Computed values

Q: What does HSE06 hybrid DFT give for Cu5Ge2S7 (space group C2, #5)?
A: The formation energy from the elements is -0.4 eV/atom.